First-principles data

InGaZnO4 (amorphous, low density, 5.53 g/cm³), O atom (bonded to 3 In at 2.04 to 2.16 Å), defect-free, quenched sample 7 by r2SCAN (remark: such values missed their lab check; a learned potential made the glass) → quadrupole coupling C_Q of ¹⁷O 3.36 MHz, field-gradient asymmetry η 0.85
amorphous Al2O3, reaction Al-O + HBr → Al-Br + H-O of one molecule with one Al-O bond, at one 1.77 Å bond picked for a low transition state, with the attacked Al bonded to 4 O, and the leaving O to 3 Al at angles of 91° and 138° to the bond by r²SCAN+rVV10 (remark: a learned potential made the glass; other bonds change too; the molecule falls apart with no barrier; the attacked bond doesn't fully break) → zero-point correction to the reaction energy (from the free gas and the empty glass) 0.16 eV
the product complex of the gas-phase ligand exchange RuOF4 + AlH3 → RuH(O)F3 + AlH2F, singlet by ωB97X-D3(BJ) → Al-F distance (bond that the reaction forms) 1.79 Å, Al-F Mayer bond order (bond that the reaction forms) 0.62
a-InGaO (In:Ga = 1:5), O atom (bonded to 1 In and 2 Ga; 2.37 Å from the defect) at an O vacancy (charge +2; the missing O was bonded to 1 In and 3 Ga; nearest metals In at 2.0 Å, Ga at 2.2 Å, Ga at 2.4 Å, Ga at 2.8 Å and Ga at 3.3 Å) by r2SCAN (remark: not checked against measurements; a learned potential made the glass; includes a lasting rearrangement of the glass; without the cell's charged background, about 0.2 eV higher per unit of positive charge; with the core hole its sign may differ) → initial-state O 1s binding-energy shift (relative to its element's mean in the defect-free film) 0.77 eV, initial-state O 1s binding-energy shift (relative to the same atom without the defect) 0.54 eV
clean Mo(110), ordered monolayer of the alkyne C20H38 (R-C≡CH → RCC* + ½ H2, R = octadecyl), 3.58 molecules per nm², 1 per cell by rev-vdW-DF2 (remark: not checked against measurements) → reaction energy per molecule (from the uncoated surface and the gas, negative if favourable) -4.91 eV, reaction energy per area (from the uncoated surface and the gas, negative if favourable) -17.6 eV/nm², work function of the uncoated surface 4.82 eV
a 6-atom Au cluster on monolayer h-BN, unreacted with the surface by r²SCAN+rVV10 (remark: this method missed its lab check) → energy of the heaped or upright form less the flat-lying form 0.12 eV
4H-SiC in P63mc, #186, Ag_Si center, in its lowest form at each charge by HSE06 (remark: not checked against measurements) → change in formation energy at a hydrostatic volume change of -1.5% (charge 0) 192 meV, change in formation energy at a hydrostatic volume change of +1.5% (charge 0) -188 meV, change in formation energy at -2% biaxial strain in the (001) plane (charge 0) 439 meV, change in formation energy at +2% biaxial strain in the (001) plane (charge 0) -460 meV, change in formation energy at -1% strain under uniaxial stress along [100] in the most favourable orientation (charge 0) 86 meV, change in formation energy at +1% strain under uniaxial stress along [100] in the most favourable orientation (charge 0) -93 meV
gaseous Ir(CO), name: carbonyliridium by ωB97X-D3(BJ) → zero-point energy 0.223 eV
perovskite SrTiO3 with 1 Ba for Sr in 4 formula units, (001) film at -3% biaxial strain, space group Cmm2 by r²SCAN+rVV10 (remark: not checked against measurements; for one orientation of the dopants) → strain energy relative to the stress-free cell 107.3 meV per formula unit, mean in-plane stress (positive if tensile) -9.6 GPa
B-for-Si substitution at the Si-terminated CoSi2(111)/Ta-terminated TaN(0001) (WC-type) CSL interface, one solute atom per 0.86 nm², matched at 7:12 surface cells, rotated by 10.9°, TaN strained by -2.2% and -2.2% by RPBE (remark: the same calculation in r2SCAN missed its lab check; an idealized interface, with no sites tried inside the TaN; the conductor would break within itself first) → Rice-Wang change in the work of separation per solute atom (negative if embrittling) (solute on the TaN fracture surface) 1.41 eV
atomic Cl adsorbed on α-cristobalite SiO2(101) with 2.4 OSiMe3 and 2.4 OH per nm², coverage 0.61 per nm² by r²SCAN+rVV10 (remark: one of several forms of this termination; at best metastable, as a reacted form is lower in r2SCAN+rVV10) → deformation energy of the surface 0.44 eV, interaction energy of the deformed adsorbate and surface -1.08 eV, nonlocal dispersion term of the adsorption energy -0.16 eV, zero-point energy change on adsorption 0.02 eV, highest harmonic wavenumber of the adsorbate 167 cm-1
monoclinic HfO2 in P21/c, #14, Hf_i center, net spin 0 μB at charge +4 and 1 μB at charge +3 by r2SCAN (remark: this method missed its lab check) → transition level above valence band (+4/+3) 2.49 eV, transition level below conduction band (+4/+3) 2.10 eV